Crystal & System & Method & Remark & Result \\
\hline
H2 adsorbed on Ir(211) precovered with 2.2 hfac per nm² & 1.82 nm² cell, hfac: hexafluoroacetylacetonate & optB88-vdW//rev-vdW-DF2 & the same calculation in rev-vdW-DF2 missed its lab check on clean surfaces; it may split as it lands & adsorption energy, with more negative values meaning stronger binding -0.30 eV \\
SiH$_2$I$_2$ adsorbed on the PF$_3$-precovered Si-terminated NiSi$_2$(111) surface (1.7 PF$_3$/nm²) & supercell area of 1.15 nm² & rev-vdW-DF2 & this method missed its lab check on clean surfaces; an adsorbed state may be short-lived & adsorption energy, with more negative values meaning stronger binding -0.60 eV; change in adsorption energy relative to the clean surface (positive = weaker binding) -0.05 eV \\
trisilylamine adsorbed on hydroxylated wurtzite ZnO(0001), with 5.6 bridging OH per nm² & undissociated, 0.92 molecules/nm² & r2SCAN+rVV10 & not checked against measurements; the slab has an unscreened polarization field; at best metastable, as a reacted form is lower in r2SCAN+rVV10; a bond of the surface opens & E$_{ad}$ (negative values indicate attraction to the surface) -1.64 eV \\
SiH$_2$Cl$_2$ adsorbed on 4H-SiC(000$\bar{1}$) with monolayer H termination of the top C atoms & undissociated, 1.02 molecules/nm² & r2SCAN+rVV10 & not checked against measurements & E$_{ad}$ (negative values indicate attraction to the surface) -0.29 eV \\
Ru(CH2CHCH2)2(cod) adsorbed on Ru(0001) precovered with 1.9 CH2CHCH2 per nm² & 1.59 nm² cell, cod: 1,5-cyclooctadiene & rev-vdW-DF2 & this method missed its lab check on clean surfaces & adsorption energy, with more negative values meaning stronger binding -1.28 eV \\
CoCl2 adsorbed on Si-terminated CoSi2(111) precovered with 9.0 Cl per nm² & 1.12 nm² cell & rev-vdW-DF2 & this method missed its lab check on clean surfaces; the surface itself rearranges; the layer rearranges into a higher form than its reference, and a lower one may exist; an adsorbed state may be short-lived; may include a further rebuilding of the surface & adsorption energy, with more negative values meaning stronger binding -0.99 eV; change in adsorption energy relative to the clean surface (positive = weaker binding) 2.56 eV \\
EtOH adsorbed on hydroxylated tetragonal SrTiO3(001), SrO-ended, with 3.3 OH that bridge two Sr and 3.3 lattice OH per nm² & undissociated, 0.83 molecules/nm² & HSE06-D3//r2SCAN+rVV10 & not checked against measurements; the real surface's reconstruction is left out; the surface is metastable, as it has a lower form; at best metastable, as a reacted form is lower in r2SCAN+rVV10 & E$_{ad}$ (negative values indicate attraction to the surface) -1.11 eV \\
MgCp2 adsorbed on a free monolayer of WS2 & undissociated, 0.72 molecules/nm² & ωB97M-V//r2SCAN+rVV10 & not checked against measurements & E$_{ad}$ (negative values indicate attraction to the surface) -0.62 eV \\
NH$_3$ on the (321) surface of molybdenum precovered with 6.3 bromine atoms per nm² & supercell area of 1.11 nm² & rev-vdW-DF2 & this method missed its lab check on clean surfaces; the layer rearranges into a higher form than its reference, and a lower one may exist & adsorption energy, with more negative values meaning stronger binding -1.05 eV; change in adsorption energy relative to the clean surface (positive = weaker binding) 0.14 eV \\
CH$_3$ on Co/Si-terminated CoSi(100) at a CH$_3$ precoverage of 6.8 per nm² & supercell area of 1.17 nm² & rev-vdW-DF2 & this method missed its lab check on clean surfaces; the layer rearranges into a higher form than its reference, and a lower one may exist & adsorption energy, with more negative values meaning stronger binding -1.53 eV; change in adsorption energy relative to the clean surface (positive = weaker binding) 0.77 eV \\
Ni(acac)2 adsorbed on Al/Ni-terminated NiAl(110) precovered with 1.2 acac per nm² & 1.64 nm² cell, acac: acetylacetonate & RPBE//rev-vdW-DF2 & the same calculation in rev-vdW-DF2 missed its lab check on clean surfaces & adsorption energy, with more negative values meaning stronger binding 1.28 eV; change in adsorption energy relative to the clean surface (positive = weaker binding) 1.21 eV \\
SiH$_2$Cl$_2$ at the mono-H-terminated Ge(110) surface, one H per topmost Ge & undissociated, 0.74 molecules/nm² & ωB97M-V//r2SCAN+rVV10 & not checked against measurements & E$_{ad}$ (negative values indicate attraction to the surface) -0.33 eV \\
ScI$_3$ adsorbate on the Al$_3$Sc(111) slab with mixed Al–Sc termination and a pre-existing I adlayer of 5.2 atoms/nm² & supercell area of 1.16 nm² & RPBE//rev-vdW-DF2 & the same calculation in rev-vdW-DF2 missed its lab check on clean surfaces; an adsorbed state may be short-lived & adsorption energy, with more negative values meaning stronger binding 1.27 eV; change in adsorption energy relative to the clean surface (positive = weaker binding) 3.48 eV \\
OH adsorbed on GaN(10-10), with one OH on each top Ga and one H on each top N & undissociated, 1.01 molecules/nm² & r2SCAN+rVV10 in VASP & not checked against measurements; at best metastable, as a reacted form is lower in r2SCAN+rVV10 & E$_{ad}$ (negative values indicate attraction to the surface) -0.61 eV \\
AlH3(N(CH3)3) adsorbed on Al/Rh-terminated RhAl(110) precovered with 15.8 Rh per nm² & supercell area of 1.01 nm² & optB88-vdW//rev-vdW-DF2 & the same calculation in rev-vdW-DF2 missed its lab check on clean surfaces; an adsorbed state may be short-lived; it may split as it lands & adsorption energy, with more negative values meaning stronger binding -3.56 eV \\
HNMe2 adsorbed on fluorinated monoclinic ZrO2(001), with 7.5 bridging F per nm² & undissociated, 0.93 molecules/nm² & r2SCAN+rVV10 & not checked against measurements & E$_{ad}$ (negative values indicate attraction to the surface) -1.69 eV \\